Simulation summary

Ta5MoN6 in P-6m2 by PBEsol -> volume 10.5 Å³/atom